At the DD-PBE0 on HSE06 geometries level, substitutional As on the N site neighboring substitutional Fe on the Ga site in α-GaN (charge +1, spin 2, about C3v symmetry, nucleus: Fe with 3 N at 1.91 Å and 1 As at 2.30 Å, part of the defect and with the most spin) (remark: transition-metal guests' couplings missed their lab check; may be spin-contaminated; the orbital term is left out, and may be large) shows an isotropic ⁵⁷Fe hyperfine coupling a of -10.2 MHz and an axial ⁵⁷Fe hyperfine coupling b (A∥ = a + 2b) of -3.04 MHz.
At the r2SCAN on HSE06 geometries level, Fe on Hf's site in HfSiO4 (I41/amd) (charge -2, spin 2, about D2d symmetry, nucleus: Fe with 8 O at 2.16 to 2.39 Å, part of the defect and with the most spin) (remark: transition-metal guests' couplings missed their lab check; the orbital term is left out, and may be large) shows an isotropic ⁵⁷Fe hyperfine coupling a of -19.4 MHz and an axial ⁵⁷Fe hyperfine coupling b (A∥ = a + 2b) of 5.44 MHz.